Calculated properties

Crystal  Symmetry  Case  Functional  Remark  Result
short-circuited RuO₂(100)/Hf₀.₅Zr₀.₅O₂(001)/RuO₂(100) capacitor with a polar Pca2_1 film and O-terminated electrodes  -  8 cation planes thick, ordered alloy, rutile RuO2 strained to fit the film, abrupt single-domain model, polarization counted from cubic fluorite, with 1 O removed for each outermost cation at its top interface, polarized toward the top interface, planes counted from the interface that the polarization points away from  r2SCAN+rVV10  not checked against measurements; an electrode reconstructed  DOS(E_F) of cation plane 7 0.0025 per eV per cation; DOS(E_F) of cation plane 8 0.048 per eV per cation
wurtzite GaN with Zn on 37.5% of the cation sites and W on 12.5% of the cation sites  -  stress-free, one quasi-random Ga24Zn18W6N48 cell  r2SCAN meta-GGA  not checked against measurements  unit-cell dimension a 3.255 Å; c-axis length 5.255 Å
TiN  Fm-3m  randomly placed W atoms on Ti sites, 2.9 per 100 lattice sites, or 6% of the Ti sites, atoms at rest, averaged over directions  LDA + Kubo-Greenwood on PBEsol geometries  -  residual resistivity ρ_0 10.4 μΩ·cm; specific residual resistivity of the defects ρ_0/c 3.6 μΩ cm per % of sites
oxidation of the Si–C bond in low-k OSG (modeled as a Si(OH)₂F-CH₃ cluster) by H₂SO₅ in water  -  3 further explicit waters, etchant at 1 mol/L, its parts already together, an alternative to the lowest path found, multistep oxidation  r2SCAN-D4/SMD//B3LYP-D4  this method missed its lab check  ΔG‡ at 25 °C (maximum rise in G from the reactants or any prior minimum) 85.8 kJ mol⁻¹
gaseous Si(OMe)2  -  name: dimethoxosilicon  binary-encounter-Bethe (BEB) theory on Hartree-Fock orbitals with an ωB97M-V threshold  this method missed its lab check  peak value of the total electron ionisation cross-section Q_ion 11.3 Å²
Zn adatom on free-standing 1L 1H-WSe₂ with one top-face Se atom exchanged for O  -  where it lands from above  r2SCAN+rVV10  this method missed its lab check  out-of-plane position relative to the sheet centre plane 3.52 Å
surface reaction AlBr₂I* → AlBr₂* + I* on aluminum-terminated D023-ZrAl₃(110)  -  -  harmonic transition-state theory on r2SCAN+rVV10//rev-vdW-DF2  the same calculation in rev-vdW-DF2 missed its lab check on barriers; the saddle is mainly another motion than the bond's breaking  200 °C forward rate constant, log10(k/s⁻¹) 11.7; 300 °C forward rate constant, log10(k/s⁻¹) 11.8; 400 °C forward rate constant, log10(k/s⁻¹) 11.9; log10 of the reverse rate coefficient in s⁻¹ per surface site at 300 °C, for unit coverages of the reacting species 10.3; log10 of the probability of reaction per surface impingement from the gas at 300 °C 0.0
HfC  Fm-3m  dissolved Cr, rich limits set by the pure elements or spontaneous vacancies, ignoring other compounds  r2SCAN meta-GGA  not checked against measurements  activation energy for interstitial diffusion at equilibrium under Hf-rich conditions, referenced to the most stable site 5.99 eV; activation energy for interstitial diffusion at equilibrium under C-rich conditions, referenced to the most stable site 7.43 eV
amorphous indium zinc oxide with an atomic In:Zn ratio of 1:3  -  Zn atom (neighbours O at 1.86, 1.89 and 1.94 Å; nearest metal Zn at 3.04 Å; 2.13 Å from the defect) at an O vacancy (charge +2; the missing O was bonded to 1 In and 3 Zn; nearest metals Zn at 2.1 Å, Zn at 2.1 Å, In at 2.5 Å, Zn at 2.8 Å and In at 3.3 Å)  HSE06 ΔSCF on r2SCAN geometries  not checked against measurements; a learned potential made the glass; without the cell's charged background, about 0.2 eV higher per unit of positive charge  Zn 2p chemical shift in binding energy, referenced to the average of all Zn sites in the defect-free film 1.02 eV
C₂H₆* dissociation to 2 CH₃* on the Al/Ru termination of RuAl(110)  -  -  optB88-vdW//rev-vdW-DF2  the same calculation in rev-vdW-DF2 missed its lab check; only an estimate, as no saddle converged  E_TS − E_IS, with the adsorbed reactant as initial state 2.38 eV; E_TS − E(gas-phase reactant) 1.98 eV
an N dangling bond (backed by two Si and one Ga) with added H near the interface of Si3N4 on the polar faces of GaN  -  1.4 Å into the amorphous Si3N4 from interface 1, the Ga face, (0001), of GaN against Si3N4  r2SCAN meta-GGA  one site in one model; the carrier is trapped on other atoms nearby; a lower structure may be missing; a form with H as a separate proton is probably lower; not checked against measurements  H passivation (binding) energy vs. interstitial H at 1.8 Å depth in amorphous Si₃N₄, E_F − E_V = 0 in GaN, positive if bound -1.16 eV
monoclinic HfO2  P21/c  Ba on Hf's site next to C on O's site, charge +1, spin 1/2, on the O site with 3 Hf at a mean 2.08 Å, about C1 symmetry, nucleus: Hf with 7 O at 2.01 to 2.25 Å, 3.15 Å from the atom with the most spin  HSE06 hybrid DFT  this charge is never the stable one; the isotropic part lacks core polarization  smallest-magnitude principal value of the ¹⁷⁷Hf hyperfine tensor 30.9 MHz; principal component of A(¹⁷⁷Hf) with the second-largest magnitude 31.4 MHz; ¹⁷⁷Hf HFC principal value A_ii (greatest in magnitude) 37.7 MHz